When O₄ScTa (Pnc2, No. 30) is calculated with r²SCAN, the upper bound on the polarization switching barrier is 65.4 meV/atom, the potential-well depth of the polar phase (upper limit) is 48.0 meV/atom and the E_nonpolar − E_polar is 48.0 meV/atom.